{"compound": "SrLaPt2Sb2", "space_group": "P-3m1", "method": "HSE12s", "calculated energy gap [eV]": 0.00}